r2SCAN+rVV10 predicts that LaYGa2O6 (I-42m) has a m_e* of 0.74 m0.
GGA-PBEsol predicts that Co₆WTa (No. 187) has a unit cell dimension a of 5.069 Å, a lattice parameter c of 4.066 Å, a density of 13.19 g/cm³, an average distance from each atom to its closest neighbor of 2.453 Å, a minimum distance from W to its nearest neighbors of 2.533 Å and a d_max from W to its first coordination shell of 2.535 Å.
GGA-PBEsol gives PtIrTaW (No. 25) (at 8 gigapascals) a N(E) within ~0.2 eV of E_F of 0.633 states/eV per atom and a Fermi velocity averaged over the Fermi surface of 4.436 10⁵ m/s.
Tersoff (force field) predicts that SiGe (No. 187) ([11-20] axis strained uniaxially by -0.8%) has a volume of 21.2 A^3/atom.
GGA-PBE predicts that CdAg₂ (No. 71) (+2.4% (001) biaxial strain, out-of-plane dimension fixed) has a N(E) within ~0.2 eV of E_F of 0.303 states/eV per atom and a direction-averaged in-plane stress σ_ip (positive for tension) of 3.569 GPa.
GGA-PBEsol predicts that CuAgRu (No. 44) (at 3 gigapascals) has a volume of 13.7 A^3/atom.
GGA-PBEsol gives cadmium tin phosphide (No. 160) ([1-100] axis strained uniaxially by -2.4%) a volume of 25.2 A^3/atom.
HSE06@PBE predicts that a nanosheet of indium(I) iodide has an electron affinity (EA) of 2.56 eV.
PET-OMat-S (machine-learned potential) gives Hf6TaC4N3 (R3m) a Voigt–Reuss–Hill shear modulus of 163.2 GPa, a Hill-averaged Young's modulus of 402.0 GPa, a c11 of 460.1 GPa, a c12 of 140.9 GPa, a c13 of 150.3 GPa and a c33 of 445.4 GPa.
GGA-PBEsol gives AgCuNiBi (F-43m) (on the lattice of AgCuNiSn) a total magnetic moment per atom of 0.00 μ_B/atom.
rev-vdW-DF2 gives Pb4CdSeTe4 (R3m) a volume of 33.2 A^3/atom.
LDA gives Ca2PCl (P3m1) (remark: doubtful) a m_e* of 0.70 m0.
optB86b-vdW predicts that TaTiHfN₃ (No. 156) has a N(E) within ~0.2 eV of E_F of 0.395 states/eV per atom.
PET-OMat-S (machine-learned potential) predicts that VHfO₄ (No. 166) has a bulk modulus of 250 GPa.
r²SCAN predicts that FeSi-type ruthenium monosilicide has a volume of 13.0 A^3/atom.
rev-vdW-DF2 gives Mo₄SSe₃Te₄ (No. 6) a formation energy per atom of -0.46 eV atom⁻¹.